Computed values

AlH2(N(CH3)3)* → AlH(N(CH3)3)* + H* on Al-terminated Al3Ta(110) by rev-vdW-DF2 (remark: the saddle is mainly another motion than the bond's breaking) -> Al-H distance in the transition state (breaking bond) 2.81 Å, magnitude of the transition state's imaginary frequency (rigid slab) 167 cm-1, net Bader charge on the adsorbate in the transition state -0.73 e, zero-point correction to the forward barrier -0.05 eV
reaction Ti(N(CH3)2)2Cl* + AlH3Cl* → TiH(N(CH3)2)2Cl* + AlH2Cl* on Al-terminated γ-TiAl(110) by rev-vdW-DF2 -> Al-H distance in the transition state (breaking bond) 2.44 Å, Ti-H distance in the transition state (forming bond) 2.49 Å, magnitude of the transition state's imaginary frequency (rigid slab) 481 cm-1, net Bader charge on the adsorbate in the transition state -2.45 e, zero-point correction to the forward barrier -0.04 eV
AlH3(N(CH3)3)(a) → AlH2(N(CH3)3)(a) + H(a) on CoAl (110) with Al/Co termination by rev-vdW-DF2 (remark: it probably has a faster way to split) -> Al-H distance in the transition state (breaking bond) 2.31 Å, magnitude of the transition state's imaginary frequency (rigid slab) 397 cm-1, net Bader charge on the adsorbate in the transition state 0.44 e, zero-point correction to the forward barrier -0.05 eV
reaction AlH3Cl* + Cu* → AlH2Cl* + CuH* on Cu(111) by rev-vdW-DF2 (remark: the saddle is only one stage's, and another may be higher; DFT didn't follow the whole path) -> Al-H distance in the transition state (breaking bond) 2.52 Å, H-Cu distance in the transition state (forming bond) 1.73 Å, magnitude of the transition state's imaginary frequency (rigid slab) 158 cm-1, net Bader charge on the adsorbate in the transition state 0.15 e, zero-point correction to the forward barrier -0.09 eV
*AlH(CH2CHCH2) → *Al(CH2CHCH2) + *H on the Al/Rh-terminated RhAl(110) facet by rev-vdW-DF2 -> Al-H distance in the transition state (breaking bond) 2.54 Å, magnitude of the transition state's imaginary frequency (rigid slab) 260 cm-1, net Bader charge on the adsorbate in the transition state 0.85 e, zero-point correction to the forward barrier -0.04 eV
reaction AlH2(Cp)* → AlH(Cp)* + H* on Al-terminated RuAl(100) by rev-vdW-DF2 (remark: the saddle has no imaginary mode on a rigid slab) -> Al-H distance in the transition state (breaking bond) 3.39 Å, net Bader charge on the adsorbate in the transition state -0.60 e, zero-point correction to the forward barrier -0.08 eV
the reaction AlH3(N(CH3)3)* → AlH2(N(CH3)3)* + H* on Al/Ni-terminated NiAl(110) precovered with 1.8 (Cp) per nm², 1.64 nm² cell by rev-vdW-DF2 -> Al-H distance in the transition state (breaking bond) 2.43 Å, magnitude of the transition state's imaginary frequency (rigid slab) 388 cm-1, net Bader charge on the adsorbate in the transition state 0.32 e, zero-point correction to the forward barrier -0.06 eV
*AlH2 → *AlH + *H on the Al/Ir-terminated IrAl(110) facet by rev-vdW-DF2 -> Al-H distance in the transition state (breaking bond) 2.97 Å, magnitude of the transition state's imaginary frequency (rigid slab) 348 cm-1, net Bader charge on the adsorbate in the transition state 1.09 e, zero-point correction to the forward barrier -0.06 eV